crystal; symmetry; system; functional; remark; ¹¹B Fermi contact term A_iso [MHz]; b(¹¹B) (A∥ = a + 2b) [MHz]; ¹¹B quadrupolar coupling constant C_Q [MHz]; local spin population from Voronoi analysis [electrons]
BN; F-43m; Mn_B, charge 0, spin 2, about D2d symmetry, nucleus: B with 4 N at 1.56 Å, 3.62 Å from the atom with the most spin, mean of 6 alike; PBEsol on HSE06 geometries; the ground state is unsure; 0.03; 0.53; -0.05; 0.001